Computed values

Crystal & Symmetry & Case & Theory & Result \\
\hline
MgCu$_{2}$Zn$_{2}$O$_{5}$ & R3m & lattice fixed to that of MgCd$_{2}$Zn$_{2}$O$_{5}$ & LDA & average DOS within approximately ±0.2 eV of the Fermi level 0.690 states/eV per atom \\
Sr$_{2}$YScPt$_{4}$Zn$_{2}$ & C222 & - & OFR2 & average DOS within approximately ±0.2 eV of the Fermi level 0.493 states/eV per atom \\
MgHfIrZn & F-43m & on the lattice of MgTiIrZn & HSE06 & average DOS within approximately ±0.2 eV of the Fermi level 0.438 states/eV per atom; average v$_{F}$ 5.839 10⁵ m/s \\
TiMo$_{5}$ & Cmmm & - & WC & average DOS within approximately ±0.2 eV of the Fermi level 0.472 states/eV per atom \\
IrAg$_{2}$CuAl$_{4}$ & P3m1 & uniaxial [11-20] strain of -1.6% & OFR2 & average DOS within approximately ±0.2 eV of the Fermi level 0.231 states/eV per atom \\
CuSnSeS2 & C2/m & - & LDA & average DOS within approximately ±0.2 eV of the Fermi level 0.439 states/eV per atom \\
ordered Mo$_{0.5}$W$_{0.5}$Ge$_{2}$ & Cmmm & at a pressure of 9 GPa & SCAN+rVV10 & average DOS within approximately ±0.2 eV of the Fermi level 0.143 states/eV per atom \\
CaPtSiGe2 & I4mm & +2.4% biaxial strain in the (110) plane & r2SCAN & average DOS within approximately ±0.2 eV of the Fermi level 0.311 states/eV per atom; elastic strain energy 8.976 meV/atom; average in-plane normal stress (+ tensile, − compressive) 3.177 GPa \\
WRu3N4 & Pmm2 & - & LDA+SOC & average DOS within approximately ±0.2 eV of the Fermi level 0.635 states/eV per atom \\
Si$_{7}$C & P-4m2 & at a pressure of 10 GPa & r²SCAN+D3(BJ) & average DOS within approximately ±0.2 eV of the Fermi level 0.038 states/eV per atom \\
LaCu2Al3 & P6/mmm & - & MS-PBEl & average DOS within approximately ±0.2 eV of the Fermi level 0.297 states/eV per atom \\
Hf$_{4}$GaSi & I422 & - & LDA & average DOS within approximately ±0.2 eV of the Fermi level 0.673 states/eV per atom \\